We ran HSE06 hybrid DFT on a copper atom occupying a silicon lattice site (site 2 of 2) in alpha-SrSiO3 [C2/c] (1 in 6) and found that its ΔE_sub is 10.54 eV.